[PBEsol] hexagonal cadmium telluride(10-10) slab, d_slab = 4.0 Å: ionisation energy = 5.34 eV; vs lab value: CdTe (F-43m): ionisation energy = 5.8 eV